amorphous InGaZnO4 of low density (5.53 g/cm³), O atom (bonded to 1 In, 1 Ga and 2 Zn; 2.95 Å from the defect) at interstitial H (charge -1; as a hydroxyl; nearest metals Zn at 2.5 Å, Ga at 2.6 Å, In at 2.7 Å, Zn at 2.8 Å and Ga at 3.0 Å); LAK on r2SCAN geometries (remark: such values missed their lab check; a learned potential made the glass; the structure isn't a minimum in HSE06; metals trap two of the electrons, and in HSE06 such forms are almost never as stable as charge +1; includes a lasting rearrangement of the glass); ¹⁷O quadrupolar coupling constant C_Q 2.07 MHz
In-Ga-Zn oxide (amorphous, 1:3:2 metal atomic ratio), O atom (bonded to 1 In and 2 Ga; to 1 In, 1 Ga and 1 Zn without the defect; 3.45 Å from the defect) at an O vacancy (charge 0; the missing O was bonded to 3 Ga; nearest metals Ga at 1.4 Å, Ga at 1.6 Å, Ga at 3.3 Å, Zn at 3.3 Å and Zn at 3.3 Å); LAK on r2SCAN geometries (remark: such values missed their lab check; a learned potential made the glass); ¹⁷O quadrupolar coupling constant C_Q 4.01 MHz
amorphous In-Ga-Zn oxide (In:Ga:Zn = 2:1:1), O atom (bonded to 1 In, 1 Ga and 1 Zn; 3.53 Å from the defect) at an O vacancy holding one H (charge -1; as H on metal; the missing O was bonded to 1 In, 1 Ga and 1 Zn; nearest metals In at 2.2 Å, In at 2.6 Å, Ga at 3.3 Å, Zn at 3.6 Å and Ga at 3.8 Å); HSE06 on r2SCAN geometries (remark: such values missed their lab check; a learned potential made the glass; it may ionize in a larger cell; metals trap two of the electrons, and in HSE06 such forms are almost never as stable as charge +1; includes a lasting rearrangement of the glass); ¹⁷O quadrupolar coupling constant C_Q 4.51 MHz
In-Ga-Zn oxide (amorphous, 1:2:1 metal atomic ratio), O atom (bonded to 1 In, 1 Ga and 1 Zn; 3.06 Å from the defect) at an O vacancy holding two H (charge 0; as two H on metals; the missing O was bonded to 1 In, 2 Ga and 1 Zn; nearest metals Ga at 1.8 Å, Ga at 2.1 Å, In at 2.1 Å, Zn at 2.6 Å and Zn at 3.6 Å); HSE06 on r2SCAN geometries (remark: such values missed their lab check; a learned potential made the glass); ¹⁷O quadrupolar coupling constant C_Q 5.27 MHz
In-Ga-Zn oxide (amorphous, 4:2:3 metal atomic ratio), O atom (bonded to 4 In; to 3 In without the defect; 3.90 Å from the defect) at an O vacancy holding one H (charge -1; as H on metal; the missing O was bonded to 2 In and 2 Ga; nearest metals In at 1.5 Å, Zn at 1.7 Å, In at 2.3 Å, Ga at 2.8 Å and Ga at 3.7 Å); HSE06 on r2SCAN geometries (remark: such values missed their lab check; a learned potential made the glass; metals trap two of the electrons, and in HSE06 such forms are almost never as stable as charge +1; the sign means little, as η is near 1); ¹⁷O quadrupolar coupling constant C_Q 2.74 MHz
amorphous In-Ga-Zn oxide (In:Ga:Zn = 2:1:2), O atom (bonded to 2 In and 1 Zn; 2.81 Å from the defect) at an O vacancy holding one H (charge +1; as H on metal; the missing O was bonded to 1 In, 1 Ga and 1 Zn; nearest metals Ga at 1.8 Å, Zn at 1.9 Å, In at 2.2 Å, In at 3.5 Å and Ga at 3.5 Å); LAK on r2SCAN geometries (remark: such values missed their lab check; a learned potential made the glass); ¹⁷O quadrupolar coupling constant C_Q 4.36 MHz
amorphous In-Zn-O with In:Zn = 5:1, O atom (bonded to 4 In at 2.09 to 2.40 Å) (the higher in coupling of 2 such), quenched, defect-free, sample ID 2; r2SCAN with semicore states (remark: such values missed their lab check; a learned potential made the glass); ¹⁷O quadrupolar coupling constant C_Q 4.70 MHz
In-Ga-Zn oxide (amorphous, 3:1:2 metal atomic ratio), O atom (bonded to 2 In and 1 Zn at 1.94 to 2.13 Å), quenched, defect-free, sample ID 7; HSE06 on r2SCAN geometries (remark: such values missed their lab check; a learned potential made the glass); ¹⁷O quadrupolar coupling constant C_Q -2.34 MHz